Simulation summary

Task: estimate the optB88-vdW//r2SCAN+rVV10 result for the reaction HfCl4 → HfCl3* + Cl* at a full inhibitor layer of diethyl disulfide (bound by Et2S2 → 2 C2H5S*; 2.5 per nm²) on clean ruthenium (0001) surface (A = 1.57 nm² per cell) (remark: not checked against measurements; the inhibitors move aside, over an unknown barrier).
Answer: reaction energy with the products still adsorbed, referenced to the separated reactants -1.10 eV

Task: estimate the RPBE//rev-vdW-DF2 result for Ni–ligand bond scission in Ni(CH₃CH(CH₃)NCHCNCH(CH₃)CH₃)* forming Ni* and CH₃CH(CH₃)NCHCNCH(CH₃)CH₃* on NiSi₂(111) with Si termination (remark: this method puts whole depositions too far uphill).
Answer: reaction energy relative to isolated adsorbed species, without coadsorbate interactions -0.02 eV

Task: estimate the rev-vdW-DF2 result for the reaction cyclo[CH(O)CHCH2CH2CHCH]* → chd* + O* on Rh(211) (chd: 1,3-cyclohexadiene) (remark: not checked against measurements).
Answer: reaction energy relative to isolated adsorbed species, without coadsorbate interactions -1.40 eV

Task: estimate the r2SCAN+rVV10 result for the reaction [C6H6N]* + MoCl5 → Cl* + [C6H6N]MoCl4 at a full inhibitor layer of aniline (bound by aniline + OH* → C6H6N* + H2O; 2.7 per nm²) on amorphous MoO₃, OH coverage 4.1 nm⁻² (native MoOx model) (A = 1.46 nm² per cell) (remark: not checked against measurements; a structure isn't fully relaxed; one patch of a glass that a learned potential made).
Answer: reaction energy from the separated reactants to the separated products 0.20 eV

Q: What does RPBE//r2SCAN+rVV10 give for the etch step *OH + *OH → *O + H2O(g) (H2O forming from OH and a neighbouring OH; once the site has reacted with 2 HF) on bare a-HfO₂ (surface area of 1.19 nm² per cell) (remark: not checked against measurements; one patch of a glass that a learned potential made; the initial surface may have a lower form)?
A: The ΔE_r for forming the separated products is 1.38 eV and the ΔE to the adsorbed final state, prior to desorption is 0.85 eV.

Q: What does optB88-vdW//rev-vdW-DF2 give for CH₃NCH₂* + O* -> CH₃NCH* + OH* on Cu (111) (remark: not checked against measurements)?
A: The reaction energy relative to isolated adsorbed species, without coadsorbate interactions is -0.12 eV.

Task: estimate the rev-vdW-DF2 on r2SCAN+rVV10 geometries result for the reaction Si-O + HF → Si-F + H-O of one molecule with one Si-O bond in H-free a-SiO_xC_y with 9 at.% C (cell composition Si₄₂C₁₀O₆₄) (one typical bond, r = 1.6 Å, θ(Si–O–Si) = 131°, nearest neighbors of attacked Si: 3 O and 1 C, of leaving O: 2 Si) (remark: the same calculation in r2SCAN+rVV10 missed its lab check on reaction energies; the glass is a bond-switching model; the attacked bond doesn't fully break).
Answer: Δ_rE relative to the infinitely separated molecule and glass, negative if exoergic 0.58 eV

Q: What does RPBE//rev-vdW-DF2 give for the surface reaction Mo(NH)I₄(ads) → Mo(HI)NI₃(ads) on Mo/N-terminated β-Mo₂N(001) (remark: this method puts whole depositions too far uphill; a pose with a barely broken bond is lower; close to its periodic image, so may depend on the cell's size; a bond is so stretched that an adsorbate may be little more than its pieces)?
A: The reaction energy relative to isolated adsorbed species, without coadsorbate interactions is 1.66 eV.